Computed values

r²SCAN+rVV10 gives the reaction Mo(CO)6 → Mo(CO)5* + CO on fluorine-functionalized amorphous HfO2 at a coverage of 6.7 F/nm² (1.19 nm² cell) (remark: one patch of a glass that a learned potential made; the slab has a lower form) a Bader charge of the reacting F atom at the transition state of -0.79 e, a Bader charge of the reacting Mo atom at the transition state of 1.45 e and a Bader charge of the reacting C atom at the transition state of 1.03 e.
transition-state theory on rev-vdW-DF2//r²SCAN+rVV10 gives the reaction [C7H17NO2Si]H* + Ru(EtCp)2 → [C7H17NO2Si]Ru(EtCp)* + EtCpH (Ru(EtCp)2 = bis(ethylcyclopentadienyl)ruthenium) at a full inhibitor layer of (3-aminopropyl)triethoxysilane (bound by APTES + H* → SiC7H18NO2* + C2H6O; 1.4 per nm²) on a-SiO2 with an OH site density of 4.1 sites/nm² (1.45 nm² cell, gas at 10 Pa) (remark: not checked against measurements; an unconfirmed saddle; one patch of a glass that a learned potential made; the slab has a lower form; with estimated vibrations) a Arrhenius activation energy of the reaction from the adsorbed state (250 °C) of 2.40 eV, a log10 of the reverse rate constant in s⁻¹ (250 °C) of 10.3 and a log10 of the reaction probability per collision (250 °C) of -23.9.
rev-vdW-DF2//r²SCAN+rVV10 gives the reaction C3H7O* + H2O → iPrOH + OH* at a full inhibitor layer of isopropanol (bound by iPrOH → C3H7O* + ½ H2; 3.8 per nm²) on bare Ru(0001) slab (1.57 nm² cell) (remark: r2SCAN+rVV10 missed its lab check on layers' densities and losses; a structure isn't fully relaxed) a reaction energy (from the separated reactants to the adsorbed products) of -0.14 eV, a reaction energy (from the separated reactants to the separated products) of 0.51 eV and a desorption energy of the gaseous product of 0.65 eV.
transition-state theory on rev-vdW-DF2//r²SCAN+rVV10 predicts that the reaction [C4H9O3P]H* + MoF6 → [C4H9O3P]MoF5* + HF at a full inhibitor layer of butylphosphonic acid (bound by BuPO3H2 → PC4H10O3* + ½ H2; 5.9 per nm²), less one molecule per cell, on bare Mo(110) slab (1.54 nm² cell, gas at 10 Pa) (remark: not checked against measurements; each molecule is taken to wait as the bound ion; from a constrained structure, not a true saddle; the adsorbed precursor is ionized, so this holds only at about one per cell; the reference layer relaxed to a lower form; the top may be a constrained point on the way into the layer; with estimated vibrations) has a Arrhenius activation energy of the reaction from the adsorbed state (400 °C) of 1.70 eV and a log10 of the rate constant of the reaction from the adsorbed state in s⁻¹ (400 °C) of -0.6.
optB88-vdW//r²SCAN+rVV10 predicts that tetrakis(dimethylamido)hafnium adsorbed on a full inhibitor layer of 3-hexyne (bound by hexyne + H* → C6H11*; 2.8 per nm²) on model of the native oxide film on cobalt, wurtzite CoO(0001) with bridging OH at a surface density of 5.7 nm⁻² (1.40 nm² cell) (remark: not checked against measurements; this method nearly closes the oxide's gap) has a molecular adsorption energy (negative if bound) of -0.80 eV.
transition-state theory on r²SCAN+rVV10 gives the reaction C6H4N3* + H2 → benzotriazole + H* at a full inhibitor layer of benzotriazole (bound by benzotriazole → C6H4N3* + ½ H2; 5.0 per nm²) on clean TiN(100) surface (1.78 nm² cell, gas at 10 Pa) (remark: this method missed its lab check on layers' densities and losses) a Arrhenius activation energy of the reaction from the adsorbed state (250 °C) of 0.47 eV, a log10 of the prefactor of the reaction from the adsorbed state in s⁻¹ (250 °C) of 12.1, a log10 of the rate constant of the reaction from the adsorbed state in s⁻¹ (250 °C) of 7.6, a log10 of the reverse rate constant in s⁻¹ (250 °C) of 9.1, a Arrhenius activation energy of desorption of the gaseous product (250 °C) of 1.93 eV and a log10 of the prefactor of desorption of the gaseous product in s⁻¹ (250 °C) of 19.1.
transition-state theory on rev-vdW-DF2//r²SCAN+rVV10 gives the reaction C6H5* + H2O → C6H6 + OH* at a full inhibitor layer of C6H6 (bound by C6H6 → C6H5* + ½ H2; 2.7 per nm²) on bare W(110) (1.48 nm² cell, gas at 10 Pa) (remark: r2SCAN+rVV10 missed its lab check on layers' densities and losses; includes a rearrangement of the surface; the loss may only thin the layer) a log10 of the net rate per site in s⁻¹, ignoring competing reactions (150 °C) of -0.1, a log10 of the net rate per site in s⁻¹, ignoring competing reactions (250 °C) of 1.0, a log10 of the net rate per site in s⁻¹, ignoring competing reactions (350 °C) of 1.5 and a log10 of the net rate per site in s⁻¹, ignoring competing reactions (450 °C) of 1.8.
transition-state theory on rev-vdW-DF2//r²SCAN+rVV10 gives the reaction Hf(NMe2)4 → Hf(NMe2)3* + NMe2* (Hf(NMe2)4 = tetrakis(dimethylamido)hafnium) at a full inhibitor layer of butanethiol (bound by BuSH → C4H9S* + H*; 4.4 per nm²) on clean NiSi(010) (Pnma setting, b the shortest axis) (1.13 nm² cell, gas at 10 Pa) (remark: not checked against measurements; crowded by its periodic images; from a constrained structure, not a true saddle; the slab has a lower form; with estimated vibrations) a log10 of the rate constant of the reaction from the adsorbed state in s⁻¹ (250 °C) of -37.4.
transition-state theory on rev-vdW-DF2//r²SCAN+rVV10 predicts that the reaction Ru(tmm)(CO)3 → RuC7H6O3* (in which the surface's O-H bond parts; Ru(tmm)(CO)3 = tricarbonyl(trimethylenemethane)ruthenium) at a full inhibitor layer of (dimethylamino)trimethylsilane (bound by SiMe3(NMe2) + H* → SiC3H9* + C2H7N; 2.8 per nm²), less one molecule per cell, on hydroxyl-covered wurtzite ZnO(0001) (bridging OH coverage 5.6 nm⁻²) (1.44 nm² cell, gas at 10 Pa) (remark: not checked against measurements; the polar slab has an unscreened field; with estimated vibrations) has a Arrhenius activation energy of the reaction from the adsorbed state (250 °C) of 0.64 eV, a log10 of the rate constant of the reaction from the adsorbed state in s⁻¹ (250 °C) of 5.8 and a log10 of the forward rate per site in s⁻¹, ignoring the reverse reaction (250 °C) of -2.3.
r²SCAN+rVV10 gives the reaction Si2H6 → SiH2(SiH3)* + H* (with one of the surface's OH pulled off it and onto the Si, so that the unit has no bond to the surface) on amorphous Al2O3 with 7.2 OH per nm² (1.11 nm² cell) (remark: a product has no bond to the surface, and might desorb; one patch of a glass that a learned potential made; the slab has a lower form) a length of the new Si-O bond in the product of 1.67 Å and a length of the new H-Al bond in the product of 1.60 Å.
r²SCAN+rVV10 predicts that dicarbonyl(methylcyclopentadienyl)(nitrosyl)molybdenum adsorbed on a-Ta2O5 with an OH site density of 4.7 sites/nm² (1.27 nm² cell) (remark: one patch of a glass that a learned potential made; the slab has a lower form) has a shortest distance from the molecule's O to the surface's H of 1.88 Å and a net Bader charge of the adsorbed molecule of 0.04 e.
transition-state theory on r²SCAN+rVV10 predicts that the reaction MoOCl(μ-O)* + H2 → MoHCl(OH)(μ-O)* on Si(100)-(2×1), with one H on each dimer atom, carrying the product of Si-H* + MoO2Cl2 → Si-MoO2Cl* + HCl (with one of its O inserted into a bond of the surface) (1.18 nm² cell, gas at 10 Pa) (remark: not checked against measurements; a barrierless path may exist; a spin crossing wasn't calculated; a structure isn't fully relaxed; its electronic state is in doubt; the path was followed in a higher electronic state; the precursor's own reaction is doubtful) has a log10 of the forward rate per site in s⁻¹, ignoring the reverse reaction (250 °C) of -6.3.
transition-state theory on optB88-vdW//r²SCAN+rVV10 predicts that the reaction [C4H10O3Si]H* + Ru(EtCp)2 → [C4H10O3Si]Ru(EtCp)* + EtCpH (Ru(EtCp)2 = bis(ethylcyclopentadienyl)ruthenium) at a full inhibitor layer of butyltrihydroxysilane (bound by Si(nBu)(OH)3 → SiC4H11O3* + ½ H2; 5.4 per nm²), less one molecule per cell, on bare Cu(111) (1.48 nm² cell, gas at 10 Pa) (remark: not checked against measurements; from a constrained structure, not a true saddle; the reference layer relaxed to a lower form; with estimated vibrations) has a log10 of the rate constant of the reaction from the adsorbed state in s⁻¹ (250 °C) of -29.2.
rev-vdW-DF2//r²SCAN+rVV10 predicts that the reaction MoCl5 → MoCl4* + Cl* at a full inhibitor layer of aniline (bound by aniline → C6H6N* + H*; 3.6 per nm²), less one molecule per cell, on bare CoSi2(111) slab with a Si-Co-Si top trilayer (1.10 nm² cell) (remark: not checked against measurements; from a constrained structure, not a true saddle) has a transition-state energy (relative to the separated reactants) of -1.28 eV, an activation barrier (from the adsorbed state) of 0.51 eV and a shift of the transition-state energy by the inhibitor (inhibited less uninhibited surface, each at its best site) of 1.08 eV.
transition-state theory on optB88-vdW//r²SCAN+rVV10 gives bis(ethylcyclopentadienyl)ruthenium adsorbed on a full inhibitor layer of octylphosphonic acid (bound by OctPO3H2 + NH2* → PC8H18O3* + NH3; 4.3 per nm²), less one molecule per cell, on amorphous Si3N4 surface with 4.3 NH2 nm⁻² and 4.3 NH nm⁻² (1.16 nm² cell) (remark: not checked against measurements; one patch of a glass that a learned potential made; the reference layer relaxed to a lower form; the slab has a lower form; with estimated vibrations) a log10 of the rate constant of molecular desorption in s⁻¹ (150 °C) of 9.4, a log10 of the rate constant of molecular desorption in s⁻¹ (250 °C) of 11.1 and a log10 of the rate constant of molecular desorption in s⁻¹ (350 °C) of 12.2.
optB88-vdW//r²SCAN+rVV10 gives the reaction Mo(MeCp)(CO)(NO)* + H2 → MoH(CO)(NO)* + MeCpH on amorphous MoO3 with 4.1 OH per nm² (a model of molybdenum's native oxide), carrying the product of Mo(MeCp)(CO)2(NO) → Mo(MeCp)(CO)(NO)* + CO (1.46 nm² cell) (remark: not checked against measurements; its electronic state is in doubt; one patch of a glass that a learned potential made; the precursor's own reaction is doubtful) a reaction energy (from the separated reactants to the separated products) of 1.67 eV and a desorption energy of the gaseous product of 1.16 eV.
transition-state theory on rev-vdW-DF2//r²SCAN+rVV10 gives the reaction [C3H9O3Si]* + MoCl5 → Cl* + [C3H9O3Si]MoCl4* at a full inhibitor layer of trimethoxy(propyl)silane (bound by Si(nPr)(OMe)3 → SiC6H15O3* + ½ H2; 1.4 per nm²), less one molecule per cell, on bare Co(0001) slab (1.47 nm² cell, gas at 10 Pa) (remark: not checked against measurements; a higher saddle may lie on the way; an upper limit; with estimated vibrations) a log10 of the reaction probability per collision (400 °C) of 0.0.